DFT-HSE06 run on LiSrAs (space group Pnma, No. 62) finished: computed band gap = 1.7 eV
HSE06+D3 run on PbTiO3 (space group R-3) finished: computed band gap = 3.0 eV
DD-RSH-CAM with spin-orbit coupling run on Y4Zr3O12 (space group P-1, No. 2) finished: computed band gap = 7.2 eV
HSEsol run on K2GeTe4 (space group P2_1/c, No. 14) finished: computed band gap = 1.8 eV
DFT-r2SCAN run on Zr3ZnO (space group Cmcm, No. 63) finished: computed band gap = 0.0 eV
DFT-HSE06 run on PbSn3Te4 (space group Pm-3m) (remark: without spin-orbit coupling) finished: computed band gap = 0.2 eV
r²SCAN+rVV10 run on SbB3O6 (space group C2, No. 5) finished: computed band gap = 4.3 eV
DFT-HSE06 run on ScInTe3 (space group R3m) finished: computed band gap = 1.2 eV
DD-r²SCANH with spin-orbit coupling run on perovskite lanthanum rhodate finished: computed band gap = 1.7 eV [experiment: band gap 1.6 eV (perovskite, approximate value)]
r²SCAN+rVV10 run on K2HgSiTe4 (space group I-42m, No. 121) finished: computed band gap = 1.0 eV
DFT-HSE06 run on NaPrTe2 (space group R-3m, No. 166) (remark: 4f levels left out) finished: computed band gap = 1.7 eV
r²SCAN+U run on TiV2O6 (space group P4_2/mnm, No. 136) finished: computed band gap = 0.8 eV
DFT-r2SCAN run on Hf2NbFe8Al (space group P3m1, No. 156) finished: computed band gap = 0.0 eV
DFT-HSE06 run on Ga8O5(BO4)(BO3)3 (space group Cm, No. 8) finished: computed band gap = 4.8 eV [experiment: Ga8O5(BO4)(BO3)3 (C2/m): band gap 4.46 eV (powder, hydrothermal synthesis)]
DFT-HSE06 run on ordered Mg0.8Zn0.2O (space group C2/m, No. 12) finished: computed band gap = 5.4 eV
DFT-HSE06 run on Y2O2(CN2) (space group P63/mmc) finished: computed band gap = 5.2 eV